Calculated properties

CH₂CHCHCHO* → CH₂CHCHCO* + H* on Ir(211)
functional: optB88-vdW//rev-vdW-DF2
remark: the same calculation in rev-vdW-DF2 missed its lab check
transition-state energy relative to the adsorbed reactant: 0.78 eV

single gas-phase pair of neutral Ca and Rh atoms, lowest-energy state found, separate α and β spatial orbitals
functional: scalar-relativistic r2SCAN
net number of unpaired electrons at 0.25 Å: 1
net number of unpaired electrons at 0.3 Å: 1
net number of unpaired electrons at 0.35 Å: 3
net number of unpaired electrons at 0.4 Å: 3
net number of unpaired electrons at 0.45 Å: 1
net number of unpaired electrons at 0.5 Å: 1

cubic Al (aluminum) (Fm3̄m, cubic), vacancy-trapped nitrogen, N coordinated by 4 Al, vacancy formation energy included, N referenced to gas-phase N₂
functional: r2SCAN
remark: not checked against measurements; a site further from the vacancy may bind it more
E_sol (no ZPE): -0.04 eV
dissolution energy including zero-point vibrational energy: -0.01 eV

clean monoclinic ZrO₂(1̄11) slab, C atom (bonded to O and 2 C) of intact adsorbed acetylacetone (enol), surface concentration Γ = 0.75 nm⁻²
functional: r2SCAN on r2SCAN+rVV10 geometries
remark: at best metastable, as a reacted form is lower
Bader charge on C in the ground state: 0.54 e
Bader charge on C in the core-hole state, including the charge of the hole: -0.52 e
screening electrons gained by the adsorbate with the core hole (Bader count, which overstates charge transfer): 0.23

reaction 2 MoOCl4(g) + 7/2 SiH4(g) → MoSi2(s) + MoO2Cl2(g) + 3/2 SiCl4(g) + 7 H2(g)
functional: ωB97M-V with measured sublimation enthalpies and rev-vdW-DF2's formation energy of the solid
remark: this method missed its lab check
reaction enthalpy ΔH at T = 298 K: -7.87 eV

reaction CClBrI₂⁺(g, rearranged) → CClI₂(g) + Br⁺(g)
functional: ωB97M-V//ωB97X-D3(BJ)
remark: not checked against measurements
energy of dissociation at 0 K: 4.68 eV

Al(CH3CH(CH2)CH3)I adsorbed on Al-terminated γ-TiAl(110)
functional: r2SCAN+rVV10//rev-vdW-DF2
remark: the same calculation in rev-vdW-DF2 missed its lab check; some starts fell apart, so it may be short-lived; the slab's lower magnetic state isn't used
formation energy ΔE_f with respect to solid aluminum and gaseous CH₄, HI and H₂: 0.22 eV

reaction Ru(PhEt)(chd)* → Ru(cyclo[C(CHCH3)CHCHCHCHCH])(chd)* + H* on Ru(0001) precovered with 1.3 PhEt per nm², 1.59 nm² cell, PhEt: ethylbenzene, chd: 1,3-cyclohexadiene
functional: harmonic transition-state theory on rev-vdW-DF2
remark: this method missed its lab check on clean surfaces' barriers; may be too fast, as any rise to the separated fragments isn't counted
lg(k_fwd/s⁻¹) at 200 °C: 10.5
lg(k_fwd/s⁻¹) at 300 °C: 10.9
lg(k_fwd/s⁻¹) at 400 °C: 11.3

reaction Mo(CH2CHCH2)Cp(CO)2* → MoCp(CO)2* + CH2CHCH2* on Mo(110) precovered with 1.1 (Cp) per nm², 1.75 nm² of surface per periodic cell
functional: rev-vdW-DF2
remark: this method missed its lab check on clean surfaces' barriers; the saddle has no imaginary mode on a rigid slab
apparent activation energy relative to the gas-phase reactant: -5.04 eV

diamond cubic Si (Fd-3m), Zn on Si's site next to interstitial Cu, charge +1, spin 1, about C3v symmetry, nucleus: Zn with 4 Si at 2.27 to 2.56 Å and 1 Cu at 2.34 Å, part of the defect, 2.55 Å from the atom with the most spin
functional: r2SCAN on HSE06 geometries
remark: the ground state is unsure; probably depends on the cell's size
zinc-67 nuclear quadrupole coupling constant (NQCC): -40.6 MHz
net unpaired spin inside the atomic Voronoi polyhedron: 0.152 electrons

W-doped m-Hf₀.₅Zr₀.₅O₂ (space group P21/c), 6.25% W and 3.12% charge-compensating vacancies on the cation sites, zero pressure, one Zr₁₅Hf₁₄W₂O₆₄ SQS
functional: r2SCAN+rVV10
remark: not checked against measurements
shortest edge length of the pseudo-cubic unit cell: 5.102 angstrom
intermediate axis length of the pseudocubic unit cell: 5.184 angstrom
maximum pseudocubic lattice parameter: 5.273 angstrom

one Rh atom on free-standing graphene with a six-atom hole (one ring) whose 6 rim atoms are replaced by O
functional: r2SCAN+rVV10
remark: this method missed its lab check
E_ads at the most favorable site, referenced to the isolated atom, positive for binding: 1.82 eV
transition-state energy for penetration relative to the free atom: -0.28 eV
energy of the Rh atom at its global minimum site, bulk Rh as reference: 3.97 eV
saddle-point energy for Rh permeation through the sheet, relative to bulk Rh: 5.51 eV
ΔE at the most stable site, relative to an adatom on the defect-free sheet: -0.43 eV
energy relative to an adatom on the pristine sheet at the transition state for passing through: 1.11 eV